Computed values

When CdO (Fm-3m) (at 2 GPa) is calculated with DFT-PBEsol, the lattice parameter a is 4.686 Å, the mass per unit volume is 8.287 g/cm³, the mean nearest-neighbor separation is 2.343 Å, the shortest Cd–neighbor distance in the first coordination shell is 2.343 Å, the longest Cd bond length in the first coordination shell is 2.343 Å and the relative volume change is -1.307 %. As measured, CdO (cubic, Fm-3m) at ambient pressure has a = 4.695 Å and a density of 8150 kg/m³ (298 K).

We ran DFT (r2SCAN) on In2NAs (R3m) and found that its lattice parameter a is 3.887 Å, its lattice constant c is 19.72 Å, its mass per unit volume is 6.151 g/cm³ and its mean nearest-neighbor separation is 2.297 Å.

We ran DFT-PBEsol on ZnSiN2 (R3m) and found that its lattice parameter a is 3.056 Å, its lattice constant c is 15.48 Å, its mass per unit volume is 4.836 g/cm³, its mean nearest-neighbor separation is 1.777 Å, its shortest N–neighbor distance in the first coordination shell is 1.653 Å and its longest N bond length in the first coordination shell is 2.090 Å.

When wurtzite InN (P63mc) (-0.8% biaxial strain in the (0001) plane) is calculated with DFT-PBEsol, the lattice parameter a is 3.512 Å, the lattice constant c is 5.757 Å, the mass per unit volume is 6.956 g/cm³, the mean nearest-neighbor separation is 2.151 Å, the shortest In–neighbor distance in the first coordination shell is 2.151 Å and the longest In bond length in the first coordination shell is 2.163 Å. In the lab, unstrained InN (P63mc) shows a = 3.53, c = 5.69 Å. In the lab, unstrained InN (wurtzite, P63mc) shows a density of 6.88 g/cm³ (300 K).